[HSEsol] Ir1 Mn3 Rh1 S8 [Cm], at 4 GPa: total magnetic moment per atom = 0.85 μB/atom
[LDA] ordered Mg0.25Cd0.75Te [Pm-3m]: cell volume per atom = 26.1 Å³/atom